Calculated properties

TaN (tantalum nitride) (Fm-3m, no. 225), free-standing [110] nanowire (d = 0.59 nm), 8 atoms per unit cell, composition Ta<sub>4</sub>N<sub>4</sub> by r2SCAN meta-GGA (remark: not checked against measurements; magnetic here, unlike the bulk, perhaps spuriously) → E − E<sub>bulk</sub> per atom at 0 K 0.885 eV atom⁻¹, excess energy per unit nominal surface area at 0 K 1.97 J m-2
WC (tungsten carbide) (P-6m2, no. 187), isolated 3.03 nm thick (10-10) slab, 24 atomic planes, top and bottom surfaces differ, upper one terminated by C by r2SCAN meta-GGA (remark: not checked against measurements; magnetic here, unlike the bulk, perhaps spuriously) → E − E<sub>bulk</sub> per atom at 0 K 0.168 eV atom⁻¹, excess energy per unit nominal surface area at 0 K 3.91 J m-2
OsSi (Pm-3m), free-standing 2.91 nm thick (110) film, 14 atomic layers by PBEsol on rescaled r²SCAN geometries (remark: not checked against measurements) → E − E<sub>bulk</sub> per atom at 0 K 0.113 eV atom⁻¹, excess energy per unit nominal surface area at 0 K 2.07 J m-2
Ni2Al3 (P-3m1), free-standing 1.4 nm thick (11-20) film, 7 atomic layers by PBEsol on rescaled r²SCAN geometries (remark: not checked against measurements) → E − E<sub>bulk</sub> per atom at 0 K 0.227 eV atom⁻¹, excess energy per unit nominal surface area at 0 K 1.89 J m-2
IrAl<sub>3</sub> (P6<sub>3</sub>/mmc, no. 194), free-standing [0001] nanowire (d = 0.63 nm), 16 atoms per unit cell, composition Al<sub>12</sub>Ir<sub>4</sub> by PBEsol on rescaled r²SCAN geometries (remark: not checked against measurements; partly reconstructed from the ideal cut) → E − E<sub>bulk</sub> per atom at 0 K 1.087 eV atom⁻¹, excess energy per unit nominal surface area at 0 K 1.81 J m-2
AlOs (Pm-3m, no. 221), isolated 0.43 nm thick (111) slab, 5-layer slab, Al-terminated on both sides by PBEsol on rescaled r²SCAN geometries (remark: not checked against measurements) → energy per atom relative to the bulk crystal at 0 K (excess atoms referenced to Al metal) 0.900 eV atom⁻¹, excess energy per unit nominal surface area at 0 K with metallic aluminum as the reference for surplus atoms 2.32 J m-2
TaC (tantalum carbide) (Fm-3m, no. 225), isolated 1.34 nm thick (100) slab, 6-atomic-layer-thick film by r2SCAN meta-GGA (remark: not checked against measurements) → E − E<sub>bulk</sub> per atom at 0 K 0.163 eV atom⁻¹, excess energy per unit nominal surface area at 0 K 1.57 J m-2
Mo3Si (Pm-3n), free-standing 1.16 nm thick (100) film, 9 atomic layers, both faces Mo/Si-terminated by RPBE on rescaled r²SCAN geometries (remark: not checked against measurements) → excess energy with respect to bulk at 0 K with diamond-cubic silicon as the reference for surplus atoms 0.326 eV atom⁻¹, nominal-area surface energy γ (0 K, excess atoms at the chemical potential of bulk Si in the diamond structure) 2.05 J m-2